Simulation summary

According to DFT-r2SCAN, GeLa3Ni7 [Pn-3m, cubic] has a formation enthalpy of -0.33 eV atom⁻¹.